Calculated properties

Crystal  Symmetry  Theory  Remark  Result
BaCu₂Ge₂Y  P3̄m1  GGA-PBEsol  -  formation enthalpy -0.58 eV atom⁻¹
InN₄ScY₂  Pmm2  PBE0-1/3  -  calculated band gap 3.23 eV
Mg2In3  R-3m  HISS  doubtful  density of states within about 0.2 eV of the Fermi energy 0.357 states/eV per atom
S₈Sn₂TaZr  C2/m  GGA-PBEsol  -  minimum optical phonon frequency ω_min at the Γ point (imaginary modes negative) -47.32 cm-1
AgI₆LaLi₂  P3̄m1  DSH  -  calculated band gap 5.55 eV
MnRu2Bi  Fm-3m  optB86b-vdW+SOC  -  density of states within about 0.2 eV of the Fermi energy 0.756 states/eV per atom; maximum local spin moment 3.500 Bohr magnetons; largest magnitude of the atomic orbital moment μL 0.045 Bohr magnetons
NiRuZnZr  Pmmm  GGA-PBEsol  -  density of states within about 0.2 eV of the Fermi energy 0.200 states/eV per atom; mean carrier speed at the Fermi energy 4.528 10⁵ m/s; isotropic shear modulus μ (Hill approximation) 74.52 GPa; VRH Young's modulus 196.8 GPa; ħω_p (directional average) 2.916 eV; ρ0λ averaged over transport directions 30.85 10⁻¹⁶ Ω m²
AlBaPdSi₂  I4mm  WC  -  average volume per atom 20.4 A^3/atom